DFT results

Compound, Space group, Case, Functional, Remark, E_surf [J/m2]
trigonal La2Al7, P-3m1, (20-21) surface plane, r2SCAN meta-GGA, -, 0.91
trigonal Sc3AgGa2, P-3m1, (12-34) surface plane, r2SCAN meta-GGA, -, 1.40
orthorhombic Cd4ZnO5, Cmc21, (110) surface plane, r2SCAN meta-GGA, -, 0.97
tetragonal MgCdSe2, P-4m2, (113) surface plane, r2SCAN+rVV10, -, 0.68
tetragonal Sr3CaMn2FeO10, I4mm, (001) surface plane, r2SCAN meta-GGA, -, 0.71
rhombohedral Pd3Te8, R-3, (10-11) surface plane, r2SCAN meta-GGA, -, 0.31
tetragonal RbKTe, P4/nmm, (102) surface plane, r2SCAN+rVV10, -, 0.30
trigonal BiGaTeO6, P-31c, (10-10) surface plane, r2SCAN meta-GGA, -, 0.90
orthorhombic Sc7Ge2Te2, Imm2, (010) surface plane, r2SCAN meta-GGA, -, 0.79
orthorhombic germanium(IV) oxide, Fdd2, (011) surface plane, r2SCAN meta-GGA, perhaps lowered by a distortion, 0.61
β-lithium orthoarsenate, -, (230) surface plane, r2SCAN meta-GGA, -, 0.57
tetragonal Zr2As3Se, P4mm, (001) surface plane, r2SCAN meta-GGA, -, 0.59
příbramite (copper antimony diselenide), Pnma, (013) surface plane, r2SCAN+rVV10, -, 0.40
tetragonal Fe5Al4, I4/mmm, (301) surface plane, r2SCAN meta-GGA, -, 1.70
orthorhombic HfZrC, Imma, (110) surface plane, r2SCAN meta-GGA, -, 1.93
tetragonal In4Se, I4/m, (210) surface plane, r2SCAN+rVV10, -, 0.46
orthorhombic Mg3CdSe4, Pmn21, (100) surface plane, r2SCAN meta-GGA, -, 0.46
MgCd4S5, I-4, (310) surface, r2SCAN meta-GGA, -, 0.66
rhombohedral ZnGaSbTe, R3m, (01-15) surface plane, r2SCAN+rVV10, may be polar, 0.72
cubic Nb11W5, Pm-3m, (211) surface plane, r2SCAN meta-GGA, -, 2.88
monoclinic Cu2HgGeTeSe3, Cm, (20-1) surface plane, r2SCAN meta-GGA, -, 0.39
monoclinic Cd3Ga2Te6, C2, (20-1) surface plane, r2SCAN meta-GGA, -, 0.30
orthorhombic In4SnTe7, Pmn21, (100) surface plane, r2SCAN+rVV10, -, 0.31
GaAsO4, C2221, (011) surface, r2SCAN meta-GGA, -, 0.79